First-principles data

We ran MACE-MPA-0 (machine-learned potential) on the point defect V_S[0] in 2H-TaS2 (24-atom cell, S-rich) (remark: doubtful: it includes the strain energy of another functional's geometry) and found that its formation energy E_f is 2.43 eV.

We ran DFT-PBEsol on the point defect Pb_Ti in δ-TiH2 (1 in 8) and found that its substitution energy is 4.86 eV.